Computed values

2H-AlN, Au_Al, charge +2, spin 1, about C3v symmetry, nucleus: N with 4 Al at 1.91 to 2.13 Å, 3.03 Å from the atom with the most spin
functional: r2SCAN on HSE06 geometries
quadrupole coupling eQVzz/h of ¹⁴N: 2.40 MHz
net spin on the atom (in its Voronoi cell): 0.019 electrons